With DD-PBE0 on HSE06 geometries, we obtain for a substitutional Cu atom (CuSi) in c-elemental silicon (charge -2, spin 1/2, about Cs symmetry, nucleus: Cu with 4 Si at 2.27 to 2.31 Å, part of the defect, 2.31 Å from the atom with the most spin) a site spin magnetisation (Voronoi-cell integration) of 0.203 electrons.